DFT results

formula, case, functional, remark, initial-state O 1s core-level shift (CLS) from the mean O binding energy in the defect-free film [eV], "ΔEB(O 1s, initial state) with respect to the same site in the defect-free cell [eV]"
InGaZnO₄ in the amorphous phase, "O atom (bonded to 3 In and 1 Ga; 2.86 Å from the defect) at interstitial H (charge +1; as a hydroxyl; nearest metals In at 2.6 Å, In at 2.6 Å, In at 2.8 Å, Ga at 3.3 Å and In at 3.3 Å)", r2SCAN meta-GGA, "not checked against measurements; a learned potential made the glass; without the cell's charged background, about 0.2 eV higher per unit of positive charge; with the core hole its sign may differ", -0.38, 0.18